Computed values

monoclinic HfO2 in P21/c, Al on Hf's site next to interstitial H, charge -1, spin 1/2, about C1 symmetry, nucleus: O with 4 Hf at 2.13 to 2.24 Å, 3.87 Å from the atom with the most spin / r²SCAN on HSE06 geometries (remark: this charge is never the stable one; in a test radical the isotropic part was over 25% off the all-electron value) / a_iso(¹⁷O): -4.93 MHz / ¹⁷O anisotropic hfi parameter (A∥ − a)/2: -3.62 MHz
alpha-quartz SiO2 in P3221, B on Si's site next to interstitial Cu, charge -1, spin 1/2, about C2 symmetry, nucleus: O with 2 Si at 1.61 to 1.62 Å, 4.61 Å from the atom with the most spin, mean of 2 alike / PBEsol on HSE06 geometries (remark: this charge is never the stable one) / a_iso(¹⁷O): -5.70 MHz / ¹⁷O anisotropic hfi parameter (A∥ − a)/2: -1.32 MHz / ¹⁷O quadrupole coupling constant: -4.59 MHz / ∫(ρ↑ − ρ↓) dV over the atom's Voronoi cell: 0.008 electrons